First-principles data

According to MS0, CaCrF5 (C2/c, No. 15) (remark: doubtful: it includes the strain energy of another functional's geometry) has a ΔHf of -3.40 eV per atom.
According to HISS, the (11-20) In5NP4 surface (R3m, No. 160) (t_film = 4.0 Å) has a calculated band gap of 2.83 eV.